[r²SCAN+rVV10] alpha-cristobalite SiO2 (101) surface carrying 4.9 × 10¹⁴ single silanols/cm², band of the Hf-O stretch of OH bonded to Hf (mixed with the bend of OH bonded to Hf; the 2nd highest in wavenumber of 3 such; one mode per cell) at the reacting site before the step Hf-O-H* + ZnEt2 → Hf-O-ZnEt* + C2H6 (earlier: HfCl4 binds at O-H and loses Cl as HCl, then H2O replaces the grafted group's Cl with OH, releasing HCl (three times)), 1.6 nm² per periodic cell (remark: not checked against measurements; less sure, as it couples to atoms that were held): infrared intensity per cell for polarization perpendicular to the surface = 1.0 km/mol
[r²SCAN+rVV10] H/Si(111) (H-capped everywhere but the reacting site), band of the Si-Si stretch of SiH2 bonded to Cl and Si (mixed with the motion of the slab's own bonds; one mode per cell) at the reacting site after the step SiH2Cl2(g) → SiH2Cl* + Cl* (at two neighbouring top atoms (bare Si and bare Si)), 1.2 nm² per periodic cell (remark: not checked against measurements; the product may have lower forms; less sure, as it couples to atoms that were held): infrared intensity per cell for polarization perpendicular to the surface = 0.3 km/mol